non-crystalline HfO2 with 6.7 surface OH groups per square nanometer, reaction [C2H3O2]* + HfCpCl3 → Cl* + [C2H3O2]Hf(C5H5)Cl2* (HfCpCl3 = trichloro(cyclopentadienyl)hafnium) at a full inhibitor layer of acetic acid (bound by AcOH + OH* → C2H3O2* + H2O; 6.7 per nm²), less one molecule per cell,, surface cell area 1.19 nm² by HSE06-D3(BJ)//r2SCAN+rVV10 (remark: not checked against measurements; an unconfirmed saddle; one patch of a glass that a learned potential made; other bonds change too) => apparent barrier (transition state vs. separated reactants) 0.05 eV, activation energy Ea referenced to the adsorbed state 1.33 eV